Calculated properties

When GdScO₃ perovskite ((001)-oriented film under -1% biaxial strain, space group P21/m) is calculated with r2SCAN+rVV10 (remark: not checked against measurements), the mean gadolinium–ligand distance is 2.355 Å, the length of the shortest bond to any gadolinium atom is 2.237 Å, the Gd effective coordination number is 6.1, the greatest distance of any Gd atom from its ideal site is 0.37 Å, the mean scandium–ligand distance is 2.086 Å and the length of the shortest bond to any scandium atom is 2.060 Å.